Computed values

r²SCAN gives rhombohedral Si<sub>5</sub>CGe<sub>4</sub> (space group R3m) (uniaxial ε_[0001] = -3%, ε<sub>⊥</sub> = 0) a lowest zone-centre optic mode frequency (negative when imaginary) of 63.52 cm⁻¹.

r²SCAN gives trigonal YScAlN<sub>3</sub> (space group P3m1) (uniaxially strained by +1.6% along [1-100]) a strain energy of 2.239 meV/atom and a uniaxial stress (tension positive) of 3.987 GPa.

N12 predicts that Sc3NiGa2Al3 (space group P-62m) has a ΔH<sub>f</sub> of -0.7 eV per atom.

GGA-PBEsol predicts that monoclinic ordered In<sub>0.25</sub>Al<sub>0.75</sub>P<sub>0.5</sub>Sb<sub>0.5</sub> (space group Cm) (remark: without LO-TO splitting) has a top zone-centre optical mode of 388 cm⁻¹.

GGA-PBEsol predicts that tetragonal ordered CdS<sub>0.4</sub>Se<sub>0.2</sub>Te<sub>0.4</sub> (space group I-4m2) has a V/N of 29 A^3/atom.

LDA predicts that rhombohedral InGeTe<sub>2</sub> (space group R-3m) ((0001) biaxial strain, ε = +3%) has a near-Fermi-level density of states (DOS, window half-width ≈ 0.2 eV) of 0.433 states/eV per atom and a Fermi velocity averaged over the Fermi surface of 7.563 10⁵ m/s.

optPBE-vdW predicts that CaInSCl (space group R3m) has a V/N of 29 A^3/atom.

PET-OMat-S (machine-learned potential) predicts that monoclinic CsI<sub>2</sub> (space group C2/m) has a V/N of 59 A^3/atom.

HSE06 predicts that rhombohedral YTiN<sub>2</sub> (space group R-3m) has a V/N of 12 A^3/atom.

r²SCAN-L gives monoclinic LaHgHfAs<sub>3</sub> (space group P2<sub>1</sub>/m) (remark: doubtful: it includes the strain energy of another functional's geometry) a ΔH<sub>f</sub> of -0.9 eV per atom.

r²SCAN gives BaGaGe (space group P-6m2) a near-Fermi-level density of states (DOS, window half-width ≈ 0.2 eV) of 0.424 states/eV per atom, a Fermi velocity averaged over the Fermi surface of 5.861 10⁵ m/s, a free-carrier plasma energy averaged over all directions of 3.843 eV, a Drude ħω_p (ab-plane component) of 4.405 eV, a Drude plasma energy ħω_p along the c axis of 2.345 eV and a ⟨ρλ⟩ (orientational average) of 21.04 10⁻¹⁶ Ω m².

WC gives Sr2MnZnO2Se2 (space group Cm) a total magnetic moment per atom of 0.0 Bohr magnetons per atom.

HSE06 predicts that InGaS2 (space group I4/mcm) has an electron effective mass m* of 0.24 m_0.

EAM (force field) gives CoNi3Cu2 (space group P2/m) a G<sub>H</sub> of 75.32 GPa, a VRH-averaged elastic modulus E of 195.6 GPa, a Poisson's ratio (Hill) of 0.298, a longitudinal wave speed c<sub>L</sub> in a polycrystal of 5.420 km/s, a polycrystalline shear wave velocity of 2.905 km/s and a Debye characteristic temperature from elastic data of 431.3 K.

PET-MAD-S 1.6+D3(BJ) (machine-learned potential) predicts that tetragonal KTaN<sub>2</sub> (space group I-42d) has a G<sub>H</sub> of 22.55 GPa, a VRH-averaged elastic modulus E of 59.66 GPa, an elastic constant C<sub>11</sub> of 113.5 GPa, an elastic constant C<sub>12</sub> of 28.53 GPa, an elastic constant C<sub>13</sub> of 40.72 GPa and an elastic constant C<sub>33</sub> of 67.66 GPa.

GFN1-xTB (tight binding) gives hcp Ti ((10-10) biaxial strain, ε = +1.2%) a lowest zone-centre optic mode frequency (negative when imaginary) of 148.5 cm⁻¹.

MVS predicts that CsH2N (space group P21/m) has a calculated band gap of 2.9 eV.

GGA-PBEsol predicts that Sc4SbGaN2 (space group P-6m2) has a V/N of 16 A^3/atom.

SevenNet-l3i5 (machine-learned potential) predicts that tetragonal ZrRuAg<sub>2</sub> (space group I4/mmm) has an elastic constant C<sub>44</sub> of 51.79 GPa and a Poisson's ratio (Hill) of 0.379.

r²SCAN gives trigonal NbVW (space group P-3m1) a V/N of 16 A^3/atom.

HSE06 predicts that cubic Pt<sub>6</sub>Zn<sub>2</sub>N (space group Fm-3m) has a ΔH<sub>f</sub> of -0.1 eV per atom.

EAM (force field) gives rhombohedral W<sub>4</sub>Mo<sub>3</sub> (space group R3m) a G<sub>H</sub> of 142.2 GPa, a VRH-averaged elastic modulus E of 367.4 GPa, an elastic constant C<sub>11</sub> of 480.3 GPa, an elastic constant C<sub>12</sub> of 197.8 GPa, an elastic constant C<sub>13</sub> of 201.8 GPa and an elastic constant C<sub>33</sub> of 480.0 GPa.

GGA-PBEsol predicts that orthorhombic MnCoRuSn (space group Pmmm) has a lattice parameter along the a axis of 3.134 Å, a b-axis length of 4.180 Å, a c-axis lattice parameter of 4.239 Å, a crystallographic density D<sub>x</sub> of 9.978 g/cm3 and a mean nearest-neighbour (NN) spacing of 2.612 Å.

r²SCAN gives rhombohedral CsBiS<sub>2</sub> (space group R3m) a Debye characteristic temperature from elastic data of 207.5 K.